Computed values

| formula | space group | system | method | result |
|---|---|---|---|---|
| Rb2Hg2SnTe4 | #12 | Nd dopant on a Hg site, in the growth that favours it most | r2SCAN+rVV10 with HSE06 band edges | E_form at the VBM (q = +1) 0.36 eV; E_form at the VBM (q = 0) 1.11 eV |
| TaTe2 | R3m | (0001) surface, ending in Te over Ta | r2SCAN+rVV10 | WF 5.1 eV |